r2SCAN meta-GGA predicts that Fe2PtPd3Rh2 (Pmmm) has a D_calc of 12.18 g/cm³, a mean NN distance of 2.703 Å, a lattice parameter a of 3.855 Å, a cell length b of 3.878 Å, a c-axis length of 7.589 Å and a Rh-site bond length averaged over the 12 nearest neighbours of 2.717 Å.

DFT (PBEsol) gives EuAg4Sn (F-43m) a D_calc of 9.623 g/cm³, a mean NN distance of 2.937 Å, a lattice parameter a of 7.855 Å and a Eu-site bond length averaged over the 16 nearest neighbours of 3.293 Å.